crystal, symmetry, system, functional, remark, result
free-standing (010) slab of polar orthorhombic (Pca21) HfO2 with 6 cation layers, -, "polarization axis c, -1.5% applied biaxial strain, adsorbate-free", r2SCAN+rVV10, not checked against measurements, polar displacement in the film's middle as a share of the bulk's (along the bulk's direction) 89 %; polar displacement of the cations relative to the anions in the film's middle (in-plane magnitude) 0.267 Å; polar displacement of the cations relative to the anions in the film's middle (out-of-plane magnitude) 0.000 Å
a free-standing (100) film of 6 cation layers cut from brookite (Pbca) TiO2, -, "indexed on a 9.2 × 5.4 × 5.1 Å cell, with 1 × (O replaced by 2 F) on each face per 28 Å² cell", HSE06 on r2SCAN+rVV10 geometries, not checked against measurements; the k-mesh can miss a band edge, ionisation energy (mean of both faces) 9.61 eV; electron affinity (mean of both faces) 5.66 eV; calculated band gap (counting any surface states) 3.95 eV
amorphous oxide with a metal composition of In:Ga:Zn = 3:2:1, -, "O atom (bonded to 2 In, 1 Ga and 1 Zn; 3.39 Å from the defect) at an O vacancy holding two H (charge +2; as one H on metal and a hydroxyl; the missing O was bonded to 2 In and 1 Zn; nearest metals In at 1.9 Å, Zn at 2.3 Å, In at 2.6 Å, Ga at 2.9 Å and Ga at 3.3 Å)", r²SCAN, "not checked against measurements; a learned potential made the glass; without the cell's charged background, about 0.2 eV higher per unit of positive charge; with the core hole its sign may differ", initial-state O 1s binding-energy shift (relative to its element's mean in the defect-free film) 0.12 eV; initial-state O 1s binding-energy shift (relative to the same atom without the defect) 0.59 eV
Si-I, -, "complex of an iron interstitial and a hydrogen interstitial, charge +2, spin 3/2, about Cs symmetry, nucleus: Si with 4 Si at 2.35 to 2.41 Å and 1 Fe at 2.77 Å, 2.77 Å from the atom with the most spin, mean of 2 alike", HSE, -, net spin on the atom (in its Voronoi cell) -0.009 electrons; net s spin on the atom (in its PAW sphere) 0.002 electrons; net p spin on the atom (in its PAW sphere) -0.004 electrons; net d spin on the atom (in its PAW sphere) 0.002 electrons
the gas-phase ion-pair formation e⁻ + C2F5CH=CH2 → CF3CFCHCH2⁺ + F⁻ + e⁻, -, "parent molecule: 3,3,4,4,4-pentafluoro-1-butene", r2SCAN-D4//ωB97X-D3(BJ), not checked against measurements, thermochemical threshold energy at 0 K 9.47 eV
"hydrogenated amorphous silicon carbonitride (a-SiCN:H, 39 at.% H, Si36N22C28H54 cell)", -, "reaction Si-C + HF → Si-F + H-C of one molecule with one Si-C bond, at one 1.89 Å bond picked for a low product, with the attacked Si bonded to 1 H, 1 N and 2 C, and the leaving C to 1 H and 3 Si at angles of 90°, 110° and 146° to the bond, with the molecule beside it, before it reacts", r2SCAN+rVV10, the glass is a bond-switching model, distance from the attacked Si to the leaving C 1.92 Å; distance from the attacked Si to the molecule's F 3.28 Å; distance from the molecule's F to the transferred H 0.96 Å; distance from the leaving C to the transferred H 1.92 Å
Cu, Fm-3m, "Ti-N pair (Ti on Cu's site and interstitial N), 108-site supercell, 4.09 Å apart, sharing 1 host neighbour, N beside 6 Cu", RPBE on rescaled r2SCAN geometries, not checked against measurements; may not be converged with the k-mesh, binding energy (positive if they attract) 0.023 eV
low quartz (SiO2), -, "complex of boron at the silicon position and fluorine at the oxygen position, charge 0, C1 symmetry, local vibrational mode: the highest of 5, mainly a stretch of O-B", r²SCAN, "its lab check passed, but had no case like this", harmonic wavenumber 1352 cm-1; harmonic wavenumber (¹⁰B in place of ¹¹B at the defect's B) 1388 cm-1; harmonic wavenumber (¹⁸O in place of ¹⁶O at an O 1.37 Å from the defect's B) 1339 cm-1
"InGaZnO4 (amorphous, quench rate = 3 K/ps)", -, "Ga atom (bonded to 4 O; 3.67 Å from the defect) at interstitial H (charge +1; as a hydroxyl; nearest metals In at 2.5 Å, In at 2.7 Å, In at 2.7 Å, Zn at 2.7 Å and Ga at 2.7 Å)", HSE06 on r2SCAN geometries, such values missed their lab check; a learned potential made the glass, quadrupole coupling C_Q of ⁷¹Ga 27.6 MHz
orthorhombic CaPtIn, Pnma, "r2SCAN-relaxed structure, b < a < c", GGA-PBEsol, -, "product ρλ of resistivity and mean free path (constant mean free path, along a) 18.9 ×10⁻¹⁶ Ω m²; product ρλ of resistivity and mean free path (constant mean free path, along b) 11.7 ×10⁻¹⁶ Ω m²; product ρλ of resistivity and mean free path (constant mean free path, along c) 23.7 ×10⁻¹⁶ Ω m²; product ρλ of resistivity and mean free path (constant mean free path, from the conductivity's mean over directions) 16.6 ×10⁻¹⁶ Ω m²"
gaseous Mo(NtBu)2Cl, -, name: bis(tert-butylimido)chloromolybdenum, B2GP-PLYP-D3(BJ)//ωB97X-D3(BJ), not checked against measurements; spin-contaminated, vertical ionization energy 7.39 eV; adiabatic ionization energy 6.83 eV; vertical electron affinity 1.48 eV; adiabatic electron affinity 1.68 eV; anion vertical detachment energy 1.91 eV
elementary step (CH3)2NNH2* → N(CH3)2* + NH2* on Ir(111) at an F precoverage of 9.7 nm⁻², -, 1.03 nm² surface supercell, r2SCAN+rVV10//rev-vdW-DF2, "the same calculation in rev-vdW-DF2 missed its lab check on clean surfaces' barriers; the barrier may be too low, as DFT didn't follow the whole path", "activation barrier from the adsorbed reactant 0.91 eV; reverse activation barrier from the separately adsorbed products 1.44 eV; energy of the transition state less that on the clean surface, both relative to the gas -1.44 eV"